Calculated properties

Ti2Ta3B6 (titanium tantalum boride) [Cmmm] by r2SCAN meta-GGA -> volume 10.4 Å³/atom
intermetallic LaPtGa2Al [Imm2] by r2SCAN meta-GGA -> shear modulus 45.5 GPa, Young's modulus 118 GPa, Poisson ratio 0.30, density 8.29 g/cm³, hydrostatic bulk modulus 97.7 GPa, universal anisotropy index 0.13
intermetallic YNb2Ir2 [I4/mmm] by r2SCAN meta-GGA -> energy of formation -0.65 eV/atom
C14H19N3O3 [P-1] by HSE06 hybrid DFT -> computed band gap 4.26 eV
Ca3Mg2 [Fdd2] by r2SCAN meta-GGA -> nearest neighbours (Ca–Mg) 3.41 Å
intermetallic Ca2MgZn [P4/mmm] by r2SCAN meta-GGA -> interband ε2 (3 eV) 5.1, interband ε2 (5 eV) 2.0
Ca5Zn2N (calcium zinc nitride) [Pnma] by r2SCAN meta-GGA -> volume 26.2 Å³/atom
SrCa2N (strontium calcium nitride) [R-3m] by r2SCAN+rVV10 -> mean Bader basin volume (Sr) 60.5 Å³, mean Bader basin volume (Ca) 17.1 Å³, mean Bader basin volume (N) 24.0 Å³
intermetallic YbAu4 [I4/m] by r2SCAN meta-GGA -> states at the Fermi level 0.95 per eV per atom
K2MgWO2(PO4)2 [P41212] by r2SCAN shifted to the HSE06 gap -> refractive index at 589 nm (across c) 1.71, refractive index at 589 nm (along c) 1.74
In12Bi3Sb (indium bismuth antimonide) [P4/mmm] by r2SCAN+rVV10 -> electrons per atom (filled shells, In 5s) 1.4, band centre from the Fermi level (filled shells, In 5s) -4.36 eV, electrons per atom (filled shells, In 5p) 1.6, electrons per atom (filled shells, Bi 6s) 1.8, band centre from the Fermi level (filled shells, Bi 6s) -10.60 eV, electrons per atom (filled shells, Bi 6p) 3.0
RbKPoSe4 [Cm] by r2SCAN+rVV10 -> volume 31.4 Å³/atom
intermetallic Sc4Ag [C2/m] by r2SCAN meta-GGA -> energy of formation -0.05 eV/atom
Zn2NpO2(PO4)2 [C2/m] by HSE06 hybrid DFT -> computed band gap 3.27 eV
CuMn3Cl8 (copper manganese chloride) [C2/m] by r2SCAN+U+rVV10 -> largest spin moment within a sphere 4.48 μB
La2MnZnN [P4/mmm] by r2SCAN meta-GGA -> quadrupole coupling size (Mn) 124 MHz, highest NQR line (Mn) 37.3 MHz, field gradient Vzz (N) 0.03 ×10²¹ V/m²
Ca2TaNbN4 [P2/m] by HSE06 hybrid DFT -> computed band gap with spin-orbit coupling 0.00 eV
La6Rh20P13 (lanthanum rhodium phosphide) [P-3] by r2SCAN meta-GGA -> electrons per atom (filled shells, La 5d) 2.2, band centre from the Fermi level (filled shells, La 5d) -3.31 eV, electrons per atom (filled shells, La 4f) 0.2, band centre from the Fermi level (filled shells, La 4f) -2.29 eV, electrons per atom (filled shells, Rh 4d) 8.2, band centre from the Fermi level (filled shells, Rh 4d) -3.23 eV
intermetallic Sr2Au4In3 [Cmce] by r2SCAN meta-GGA -> mean Bader basin volume (Sr) 19.3 Å³, mean Bader basin volume (Au) 28.9 Å³, mean Bader basin volume (In) 21.2 Å³
intermetallic CoRu4Ir [Amm2] by r2SCAN meta-GGA -> volume 13.2 Å³/atom
RbCr5Se8 [C2/m] by r2SCAN meta-GGA -> effective density of valence states at 300 K 7.1e+19 per cm³, distance to the next valence band of its spin 0.05 eV, distance to the valence top of the other spin 0.29 eV
intermetallic HfTaW4 [F-43m] by r2SCAN meta-GGA -> states at the Fermi level per eV per atom of its element (Hf 5d) 0.32, states at the Fermi level per eV per atom of its element (Ta 5d) 0.35, states at the Fermi level per eV per atom of its element (W 5d) 0.38
BaGd2Se4 (barium gadolinium selenide) [Pnma] by r2SCAN+rVV10 -> mean Bader charge (Ba) 1.46 e, mean Bader charge (Gd) 1.87 e, mean Bader charge (Se) -1.30 e
CrTi(PO4)2 [P1] by HSE06 hybrid DFT -> sizes of the largest moments within atomic spheres (Cr) 3.27 μB, sizes of the largest moments within atomic spheres (Ti) 0.68 μB
C3HAg2N3O3 [C2/c] by r2SCAN+rVV10 -> electron density of states mass 3.6 m_e, effective density of conduction states at 300 K 1.7e+20 per cm³, distance to the next conduction band 0.26 eV, hole mass 2.4 m_e, hole density of states mass 4.7 m_e, effective density of valence states at 300 K 2.6e+20 per cm³
KBe2H5 (potassium beryllium hydride) [C2] by r2SCAN + SOC -> r2SCAN gap with the coupling 5.10 eV
La3MnFeS7 [P63] by HSE06 hybrid DFT -> computed band gap 2.32 eV
Na6PbBr8 (sodium lead bromide) [Fm-3m] by r2SCAN+rVV10 -> bulk modulus 20 GPa
Ba2CoRuO6 (barium cobalt ruthenium oxide) [C2/m] by r2SCAN+U -> elastic constant (C11) 226 GPa, elastic constant (C12) 77.6 GPa, elastic constant (C13) 75.4 GPa, elastic constant (C22) 199 GPa, elastic constant (C23) 64.5 GPa, elastic constant (C33) 255 GPa
Ir2ZnB (iridium zinc boride) [Cmcm] by r2SCAN meta-GGA -> shear modulus 94.7 GPa, Young's modulus 252 GPa, Poisson ratio 0.33, density 15.7 g/cm³, hydrostatic bulk modulus 240 GPa, universal anisotropy index 1.1
BiRhF6 (bismuth rhodium fluoride) [R-3] by r2SCAN meta-GGA -> mean electron mass 1.10 m_e
intermetallic SrCu2Au3 [P6/mmm] by r2SCAN meta-GGA -> energy of formation -0.38 eV/atom